Calculated properties

C10H8As3O6V (space group C2, monoclinic) by HSE06+D3(BJ) → computed energy gap 2.55 eV
YSc4GaN6 (space group P2/m), +3% uniaxial strain along [100] by r2SCAN meta-GGA → computed energy gap 0.73 eV